1. Sn2WMoSe8 (P3m1): rev-vdW-DF2 lattice constant a 3.526 Å, lattice constant c 25.41 Å, density 6.977 g/cm³, mean distance to the nearest neighbour 2.660 Å, shortest distance from Se to its first shell of neighbours 2.592 Å, longest distance from Se to its first shell of neighbours 2.747 Å
2. Zn4Pd6SnPb (C2/m, No. 12): DFT-r2SCAN mean distance from the Zn site to its 14 nearest neighbours 2.894 Å
3. Ca2Ru2O7 (Fd-3m): DFT-PBEsol volume 11.8 Å³ per atom
4. Ag3Cu7 (C2/m): EAM (force field) bulk modulus 110 GPa